Crystal & Case & Theory & Remark & Result \\
\hline
unsupported 6-cation-layer HfO$_2$ (001) slab cleaved from the monoclinic P21/c phase & in-plane lattice constants optimized, areas taken before relaxation, unpassivated & r2SCAN+rVV10 & not checked against measurements & average Bader charge on the cations of cation plane 1, counting inwards from the surface (mean of the two sides) 2.59 e; average Bader charge on the cations of cation plane 2, counting inwards from the surface (mean of the two sides) 2.65 e; average Bader charge on the cations of cation plane 3, counting inwards from the surface (mean of the two sides) 2.65 e \\
unsupported 5-cation-layer ZrO$_2$ ($\bar{1}$11) slab cleaved from the monoclinic P21/c phase & double-sided H$_2$O adsorption, 3 per side per 44 Å² cell & r2SCAN+rVV10 & not checked against measurements & average Bader charge on the cations of cation plane 1, counting inwards from the surface (mean of the two sides) 2.68 e; average Bader charge on the cations of cation plane 2, counting inwards from the surface (mean of the two sides) 2.68 e; average Bader charge on the cations of cation plane 3, counting inwards from the surface (mean of the two sides) 2.68 e \\
unsupported 4-cation-layer Hf$_{0.5}$Zr$_{0.5}$O$_2$ (110) slab cleaved from the monoclinic P21/c phase & Hf planes alternating with Zr planes, no capping or adsorbates & r2SCAN+rVV10 & not checked against measurements & average Bader charge on the cations of cation plane 1, counting inwards from the surface (mean of the two sides) 2.58 e; average Bader charge on the cations of cation plane 2, counting inwards from the surface (mean of the two sides) 2.63 e \\